First-principles data

formula	functional	shortest bond from adsorbate Ti to surface N [Å]	shortest bond from adsorbate Ti to surface Ti [Å]	shortest bond from adsorbate N to surface Ti [Å]	shortest bond from adsorbate Cl to surface Ti [Å]	Ti-N bond length within the adsorbate [Å]	C-N bond length within the adsorbate [Å]
Ti(N(CH3)2)Cl2 adsorbed on N/Ti-terminated TiN(100)	rev-vdW-DF2	1.95	2.75	2.26	2.70	2.02	1.47